Computed values

Calculations on Mn$_2$Fe$_4$Co (R3m, rhombohedral) with DFT (r2SCAN) yield a net magnetic moment μ of 2.9 μB per atom.
Calculations on a nickel dopant on a germanium site in D019 Fe$_3$Ge (1 in 6) with hybrid DFT (HSE06) yield a density of states N(E) averaged over approximately E$_F$ ± 0.4 eV of 0.346 states/eV per atom, a spin polarisation near the Fermi level of -39.61 %, a total spin moment per cell of 54.38 μB and a largest atomic spin magnetic moment of 3.144 μB.
Calculations on PbGeGa2F10 (C2) with DFT-PBEsol yield a calculated density of 4.891 g/cc, an average distance from each atom to its closest neighbor of 1.957 angstrom, a unit-cell edge length a of 8.632 angstrom, a length of lattice vector b of 6.735 angstrom, a unit cell dimension c of 7.637 angstrom and a lattice parameter β (conventional cell) of 111.3 degrees.
Calculations on Sn substituting for Ta in Zr2TaRh (P4/mmm) (1 in 8) with DFT (r2SCAN) yield a ΔE$_{sub}$ of -1.0 eV.
Calculations on a slab cut parallel to the (110) plane of HfTiCu (about 11 Å thick, with Pd for the outermost Cu) with hybrid DFT (HSE06) yield a net magnetic moment μ of 0.2 μB per atom.
Calculations on the neutral aluminum vacancy in Hf$_2$Ti$_2$Al$_3$ (Cmmm, orthorhombic) (28-atom cell) with DFT (r2SCAN) yield an average outward displacement of the defect's nearest neighbors of 0.003 angstrom and a maximum change in position of a host atom of 0.103 angstrom.
With vdW-DF-cx, we obtain for the (100) surface of Au3CuIn (Pmmn) (8.3 Å film) a WF of 4.7 eV.
With DFT (r2SCAN), we obtain for the (110) surface plane of Gd$_2$AgZn (P4/mmm, tetragonal) (10.1 Å film) a theoretical band gap of 0.0 eV.
Calculations on the (100) surface plane of Ba$_2$SrIn (I$\bar{4}$, tetragonal) (14.1 Å film) with DFT (r2SCAN) yield a WF of 2.3 eV.
With DFT (r2SCAN), we obtain for the (11-20) surface of SnGe3 (R-3) (10.3 Å film) an average distance from each atom to its closest neighbor of 2.543 angstrom, a film thickness (nucleus to nucleus) of 9.606 angstrom and a shortest interatomic distance d$_{min}$ of 2.465 angstrom.
With DFT (r2SCAN), we obtain for AgIn$_2$AsTe$_2$ (I$\bar{4}$m2, tetragonal) a C44 of 22.33 GPa, a polycrystalline Poisson's ratio ν (Hill average) of 0.317, a speed of sound (longitudinal, polycrystalline) of 3.342 km s⁻¹, a transverse wave speed c$_T$ in a polycrystalline solid of 1.728 km s⁻¹ and a θ$_D$ from the mean sound velocity of 181.3 K.
Calculations on Y$_2$AuAg$_3$ (P4mm, tetragonal) with DFT (r2SCAN) yield a density of states N(E) averaged over approximately E$_F$ ± 0.2 eV of 0.372 states/eV per atom.
Calculations on the neutral lithium interstitial in B$_7$P$_4$AsSb$_2$ (Cm, monoclinic) (42-atom cell) with DFT (r2SCAN) yield a maximum change in position of a host atom of 0.067 angstrom.
With DFT (r2SCAN), we obtain for the (11$\bar{2}$0) surface plane of Zr$_4$C$_2$TeSe (P$\bar{6}$m2, hexagonal) (3.5 Å film) a density of states N(E) averaged over approximately E$_F$ ± 0.2 eV of 0.667 states/eV per atom.
Calculations on the (100) surface plane of Sc$_6$Zr$_2$O (C2/m, monoclinic) (5.8 Å film) with hybrid DFT (HSE06) yield a WF of 3.3 eV.
Calculations on Sn$_2$GeSi$_{11}$ (P1, triclinic) with DFT-PBEsol yield a density of states N(E) averaged over approximately E$_F$ ± 0.4 eV of 0.156 states/eV per atom.
Calculations on the (11$\bar{2}$0) surface plane of La$_3$ZnIn$_2$ (P$\bar{3}$m1, trigonal) (8.1 Å film) with hybrid DFT (HSE06) yield a WF of 3.4 eV.
Calculations on disilicon carbide (Si$_2$C) (I4$_1$/amd, tetragonal) with MACE-MPA-0 (machine-learned potential) (remark: doubtful: it relaxed to a cell whose proportions differ from the given one's by over 8%) yield an atomic volume of 13 Å^3/atom.
With DFT-PBEsol, we obtain for BaNiAuP (P4/nmm, tetragonal) a lowest optical phonon frequency at Γ (imaginary shown as negative) of 30.53 cm^-1.
With DFT (LDA), we obtain for the (100) surface plane of Mg$_2$CdZn$_2$Te$_5$ (I$\bar{4}$m2, tetragonal) (8.9 Å film) an E$_{vac}$ − E$_{VBM}$ of 5.6 eV.
Calculations on a sodium dopant on an aluminum site in copper aluminum telluride (CuAlTe$_2$) (I$\bar{4}$2d, tetragonal) (1 in 8) with DFT-PBEsol yield a ΔE$_{sub}$ of 0.7 eV.
With DD-RSH-CAM, we obtain for a tantalum dopant on a cadmium site in zinc-blende cadmium telluride (1 in 16) a total spin moment per cell of 3 μB and a largest atomic spin magnetic moment of 1.364 μB.
With DFT (r2SCAN), we obtain for Sr$_2$Pt$_8$SbP$_{11}$ (P1, triclinic) a calculated density of 9.231 g/cc, an average distance from each atom to its closest neighbor of 2.343 angstrom, a unit-cell edge length a of 5.824 angstrom, a length of lattice vector b of 5.836 angstrom, a unit cell dimension c of 11.65 angstrom and an average bond length from Sb to its 4 closest atoms of 2.524 angstrom.
With DFT-PBEsol, we obtain for the (100) surface of BaMnPF (P4/nmm) (7.9 Å film) a density of states N(E) averaged over approximately E$_F$ ± 0.2 eV of 0.403 states/eV per atom, a spin polarisation near the Fermi level of -34.68 % and a largest atomic spin magnetic moment of 2.146 μB.
Calculations on a gold dopant on a nickel site in ScNi$_2$Al$_3$ (P6$_3$/mmc, hexagonal) (1 in 16) with hybrid DFT (HSE06) yield a density of states N(E) averaged over approximately E$_F$ ± 0.4 eV of 0.307 states/eV per atom.
With BEEF-vdW, we obtain for the neutral germanium vacancy (site 1 of 7) in Sn$_2$Ge$_7$C$_3$ (Cm, monoclinic) (48-atom cell) a density of states N(E) averaged over approximately E$_F$ ± 0.4 eV of 0.170 states/eV per atom.
Calculations on Pd$_6$AuIn$_8$ (R$\bar{3}$, rhombohedral) with DFT (r2SCAN) yield a formation enthalpy of -0.5 eV/atom.
With DFT (r2SCAN), we obtain for Ni$_4$Pd$_3$Al (Fmmm, orthorhombic) a spin polarisation near the Fermi level of -56.25 % and a largest atomic spin magnetic moment of 0.650 μB.
Calculations on a silver dopant on a copper site (next to 10 Cu and 2 Rh) in RhCu$_8$ (I4/mmm, tetragonal) (1 in 24) with hybrid DFT (HSE06) yield a density of states N(E) averaged over approximately E$_F$ ± 0.4 eV of 0.283 states/eV per atom.
With TM, we obtain for the (100) surface plane of Z-phase TaCrN (P4/nmm, tetragonal) (4.5 Å film) (remark: doubtful) a density of states N(E) averaged over approximately E$_F$ ± 0.2 eV of 0.659 states/eV per atom, a spin polarisation near the Fermi level of 10.74 % and a largest atomic spin magnetic moment of 2.252 μB.
With r2SCAN+SOC, we obtain for the (11$\bar{2}$0) surface plane of TaTi$_2$C$_3$ (P$\bar{3}$m1, trigonal) (9.2 Å film) a theoretical band gap of 0.0 eV.
With BEEF-vdW, we obtain for the (100) surface plane of zinc telluride (ZnTe) (Pmmn, orthorhombic) (8.6 Å film) an electron affinity (EA) of 3.9 eV. When ZnTe (cubic, F-43m) is measured, the electron affinity is 3.53 eV (298 K).